r²SCAN predicts that PtTeO4 in I-4 has a mean electron mass of 0.61 electron masses. GGA-PBEsol gives ordered BaSe0.25Te0.75 in Cmmm (with the lattice vectors of Pb4SeTe3) a calculated band gap of 0.86 eV. SevenNet-l3i5 (machine-learned potential) gives Ce2O2Te in P-3m1 an energy of formation of -2.79 eV per atom. r2SCANh gives ScOI in C2/m a calculated band gap of 3.03 eV. HSE predicts that Ti3Ir2PdAl3 in P-62m has a bulk modulus of 187 GPa. r²SCAN gives SrB2SiO6 in R-3 (with the lattice vectors of CaB2SiO6) a calculated smallest direct gap of 6.594 eV. PBEsol+SOC gives MoFeCoSi in F-43m a density of states within about 0.2 eV of the Fermi level of 0.798 states/eV per atom, a largest spin moment on one atom of 1.189 μB and a largest orbital moment on one atom, in size of 0.043 μB. r²SCAN gives Ta2W4Ti in R-3m a volume of 16.4 Å³ per atom.